Relaxed structures from a DFT study of the aqueous equilibrium [Pb(H3SiO4)(H2O)3]⁺ ⇌ [Pb(H3SiO4)(OH)(H2O)2] + H⁺; ligand, in any protonation state: silicate

They can include metastable forms and fragments. Learned potentials proposed many of the starting structures.

A dissolved species (6 H, 6 O, 1 Pb and 1 Si atoms, singlet), relaxed in B3LYP-D4 in a continuum of water:
14
pbc="F F F"
Pb 0.883 1.017 -2.146
O -1.794 1.169 1.98
Si -0.724 0.584 0.869
O 0.718 0.637 1.651
O -0.708 1.335 -0.542
O -1.116 -1.01 0.521
O 0.299 -1.447 -1.792
O 2.322 0.755 -0.409
H -2.736 1.125 1.762
H 1.465 0.638 0.971
H -1.077 -1.651 1.247
H -0.261 -1.775 -2.514
H -0.271 -1.469 -0.983
H 3.001 0.093 -0.614

A dissolved species (8 H, 7 O, 1 Pb and 1 Si atoms, singlet), relaxed in B3LYP-D4 in a continuum of water:
17
pbc="F F F"
Pb -1.365 -0.851 1.355
O 0.274 -1.161 -0.226
Si 1.159 0.012 -0.849
O 2.289 0.401 0.328
O 1.955 -0.354 -2.249
O 0.286 1.346 -1.237
O -3.029 -1.206 -0.71
O 0.697 0.312 2.594
O -1.555 1.306 0.614
H 1.049 -0.3 3.259
H -3.075 -2.141 -0.97
H -2.461 1.436 0.292
H 2.861 1.166 0.164
H -0.484 1.451 -0.586
H 2.637 -1.04 -2.208
H -2.64 -0.759 -1.479
H 1.402 0.382 1.907

A dissolved species (8 H, 7 O, 1 Pb and 1 Si atoms, singlet), relaxed in B3LYP-D4 in a continuum of water:
17
pbc="F F F"
Pb -0.118 -2.012 -0.301
O -0.945 -0.31 1.705
Si -0.283 1.221 1.577
O -0.775 2.226 2.771
O -0.716 1.832 0.133
O 1.306 0.987 1.791
O 1.839 -1.005 0.272
O -0.64 -0.12 -1.555
O 1.039 -1.915 -2.732
H 0.489 -1.097 -2.736
H -1.534 -0.237 -1.914
H -0.712 1.122 -0.608
H 2.301 -0.726 -0.535
H 1.64 0.212 1.205
H -1.911 -0.387 1.651
H 0.622 -2.509 -3.375
H -1.601 2.718 2.652

A dissolved species (4 H, 5 O, 1 Pb and 1 Si atoms, singlet), relaxed in B3LYP-D4 in a continuum of water:
11
pbc="F F F"
Pb 1.981 0.945 -0.11
O 0.809 -0.767 0.914
Si -0.582 0.072 1.01
O -0.194 1.538 0.423
O -1.846 -0.648 0.202
O -1.247 0.1 2.532
O 0.976 -0.083 -2.224
H 1.07 -1.05 -2.198
H -0.687 0.46 3.234
H -1.718 -0.761 -0.751
H 1.438 0.193 -3.033

A dissolved species with 12 outer waters (32 H, 19 O, 1 Pb and 1 Si atoms, singlet), relaxed in B3LYP-D4 in a continuum of water:
53
pbc="F F F"
Pb -1.583 -0.294 1.535
O -0.118 -0.486 -0.244
Si 0.817 0.706 -0.78
O 2.04 0.904 0.336
O 1.466 0.381 -2.26
O 0.013 2.124 -0.948
O -3.404 -0.048 -0.324
O 0.83 0.017 2.694
O -1.445 1.981 1.239
H 1.183 -0.905 2.767
H -3.612 -0.984 -0.567
H -2.371 2.287 1.208
H 2.323 1.839 0.558
H -0.63 2.227 -0.179
H 2.095 -0.397 -2.28
H -3.09 0.365 -1.17
H 1.339 0.397 1.941
O 0.27 3.549 2.539
H -0.402 2.975 2.065
H 0.474 3.053 3.362
O 3.596 -1.321 0.618
H 3.147 -0.44 0.58
H 4.512 -1.14 0.878
O -3.588 -2.643 -1.177
H -3.622 -3.321 -0.486
H -2.638 -2.609 -1.464
O -2.69 1.079 -2.695
H -1.974 0.596 -3.175
H -3.459 1.033 -3.283
O -4.414 2.206 0.945
H -4.859 1.991 1.779
H -4.217 1.336 0.532
O 2.53 3.405 1.07
H 3.279 3.505 1.678
H 1.715 3.505 1.639
O 3.091 -1.745 -2.121
H 2.478 -2.52 -2.165
H 3.369 -1.696 -1.18
O -0.634 -0.315 -3.899
H -0.465 -0.247 -4.85
H 0.197 -0.028 -3.447
O 2.012 -2.452 2.589
H 2.621 -2.149 1.873
H 1.442 -3.114 2.169
O 1.265 -3.804 -2.286
H 0.413 -3.317 -2.133
H 1.33 -4.435 -1.554
O -0.989 -2.303 -1.939
H -0.666 -1.626 -1.268
H -0.991 -1.791 -2.775
O 0.927 1.861 4.699
H 0.187 1.701 5.303
H 0.9 1.111 4.055

A dissolved species with 12 outer waters (30 H, 18 O, 1 Pb and 1 Si atoms, singlet), relaxed in B3LYP-D4 in a continuum of water:
50
pbc="F F F"
Pb 1.258 1.071 -1.589
O -2.236 0.865 1.955
Si -0.802 0.585 1.209
O 0.35 1.254 2.168
O -0.734 1.182 -0.288
O -0.54 -1.058 1.104
O 0.667 -1.421 -1.326
O 2.325 0.997 0.418
H -3.007 0.299 1.663
H 1.209 1.262 1.647
H 0.052 -1.483 1.79
H -0.103 -1.581 -1.927
H 0.27 -1.43 -0.419
H 2.608 0.08 0.621
O 3.336 -1.585 1.179
H 4.237 -1.215 1.335
H 3.358 -2.056 0.313
O -4.263 -0.602 0.995
H -4.562 0.014 0.287
H -3.768 -1.316 0.525
O 5.717 -0.264 1.63
H 5.444 0.617 1.264
H 6.464 -0.546 1.081
O -4.796 1.334 -0.923
H -4.012 1.19 -1.512
H -5.569 1.385 -1.505
O -2.581 -2.506 -0.128
H -1.829 -2.106 0.362
H -2.367 -2.317 -1.066
O -2.463 0.889 -2.228
H -1.819 1.028 -1.463
H -2.228 1.556 -2.891
O 4.695 2.107 0.7
H 5.021 2.361 -0.176
H 3.767 1.741 0.543
O -1.686 -1.669 -2.674
H -2.014 -0.733 -2.663
H -1.851 -2.012 -3.565
O 0.422 3.59 -0.642
H -0.273 2.941 -0.378
H 0.017 4.128 -1.339
O 1.224 -2.111 2.786
H 2.051 -1.973 2.256
H 1.154 -3.069 2.91
O 3.022 -2.818 -1.274
H 3.598 -2.468 -1.97
H 2.157 -2.358 -1.4
O -3.663 3.138 0.95
H -4.15 2.625 0.272
H -3.106 2.459 1.381

A dissolved species with 12 outer waters (34 H, 20 O, 1 Pb and 1 Si atoms, singlet), relaxed in B3LYP-D4 in a continuum of water:
56
pbc="F F F"
Pb -1.879 0.077 1.179
O 0.06 -0.283 0.002
Si 0.806 0.802 -0.917
O 1.593 1.864 0.075
O 1.946 0.113 -1.89
O -0.256 1.621 -1.87
O -2.891 -1.232 -0.851
O -0.246 1.976 2.175
O -2.366 1.783 -0.307
H 0.064 1.538 3.008
H -3.615 -0.623 -1.141
H -2.362 2.62 0.197
H 1.805 2.771 -0.276
H -1.118 1.778 -1.367
H 1.717 -0.76 -2.304
H -3.312 -2.019 -0.416
H 0.519 1.99 1.553
O -1.257 -3.63 1.655
H -0.96 -3.06 2.395
H -0.596 -3.447 0.947
O 4.486 1.014 -2.16
H 3.574 0.65 -2.032
H 4.913 0.934 -1.293
O 3.985 3.618 -2.817
H 4.818 4.112 -2.806
H 4.23 2.687 -2.579
O 0.476 0.595 4.394
H 0.294 -0.348 4.158
H -0.096 0.781 5.154
O -1.484 -1.804 -3.132
H -1.984 -2.507 -3.572
H -1.974 -1.628 -2.29
O -3.714 -3.409 0.535
H -4.372 -3.196 1.214
H -2.851 -3.487 1.023
O 1.155 -2.3 -2.82
H 1.527 -2.666 -3.636
H 0.184 -2.17 -2.993
O 2.167 4.296 -0.911
H 2.864 4.121 -1.596
H 2.595 4.862 -0.251
O 0.73 -2.795 -0.062
H 0.462 -1.823 -0.047
H 0.989 -2.945 -0.991
O 2.289 -2.519 2.141
H 2.753 -3.337 2.373
H 1.837 -2.708 1.279
O 0.064 -2.029 3.633
H 0.913 -2.232 3.157
H 0.09 -2.571 4.436
O -1.911 4.058 1.515
H -1.31 3.371 1.887
H -2.605 4.172 2.181
O -4.517 0.869 -1.473
H -4.499 1.111 -2.41
H -3.729 1.345 -1.055
